Computed values

Compound	Case	Theory	Remark	Upper-limit estimate of log10(k$_∞$ / s⁻¹) at T = 200 °C	Upper-limit estimate of log10(k$_∞$ / s⁻¹) at T = 300 °C	Upper-limit estimate of log10(k$_∞$ / s⁻¹) at T = 400 °C
gas-phase reaction Ni(dmp)2 → Ni(dmp) + dmp	dmp: 3-dimethylaminopropyl	a collision-limit estimate on r²SCAN-D4//PBE0-D3(BJ)	not checked against measurements	-11.5	-5.5	-1.3
gas-phase reaction [GaH2(NH2)]2 → 2 GaH2(NH2)	-	a collision-limit estimate on r²SCAN-D4//PBE0-D3(BJ)	not checked against measurements	-1.8	1.9	4.5
gas-phase reaction NbMeF4 → NbF4 + Me	-	a collision-limit estimate on ωB97M-V//PBE0-D3(BJ)	not checked against measurements	-7.0	-2.6	0.4
gas-phase reaction GeMe2Cl2 → GeMe2Cl + Cl	-	a collision-limit estimate on PBE0-D3(BJ)	not checked against measurements	-28.1	-20.2	-14.6
gas-phase reaction YCp2(SH) → YCp2 + SH	-	a collision-limit estimate on PBE0-D3(BJ)	not checked against measurements	-27.8	-19.9	-14.4
the gas-phase reaction RhCp(cod) → RhCp + cod	cod: 1,5-cyclooctadiene	a collision-limit estimate on ωB97M-V//PBE0-D3(BJ)	not checked against measurements; unsure, as CCSD(T) disagrees	-16.3	-9.9	-5.5
the gas-phase reaction CoCp(CO)(NMe3) → CoCp(CO) + NMe3	-	a collision-limit estimate on ωB97M(2)//PBE0-D3(BJ)	not checked against measurements; a ground state's spin is unsure	10.8	12.0	12.9
gas-phase reaction ZrF4(OH2) → ZrF4 + H2O	-	a collision-limit estimate on PBE0-D3(BJ)	not checked against measurements	9.1	10.3	11.1